{"formula": "Ba2Mg3Si4", "sg": "P-1", "case": "Sr substituting for Ba (14-fold site), 1 in 8", "xc": "MS0", "density of states within about 0.4 eV of the Fermi level [states/eV per atom]": 0.215}
{"formula": "ScTi₃As₂", "sg": "I4mm, #107", "case": "neutral scandium monovacancy, 30-atom cell, chemical potentials of the pure elements", "xc": "OFR2", "remark": "doubtful: it includes the strain energy of another functional's geometry", "defect formation energy [eV]": 3.5}